DFT results

When SnGe2 in P-3m1 (-1% biaxial strain parallel to (0001)) is calculated with DFT-HSE06, the calculated E_gap is 0.00 eV. We ran DFT-HSE06 on ZrV5N6 in P-3m1 (constrained to the ZrTi5N6 lattice) and found that its calculated E_gap is 0.00 eV. When CaMg2Pt3 in P4/mmm is calculated with HSE12, the calculated E_gap is 0.00 eV. When MgMnPt2 in Pmmm (+2.25% axial strain in the [110] direction) is calculated with DFT (LDA), the calculated E_gap is 0.00 eV.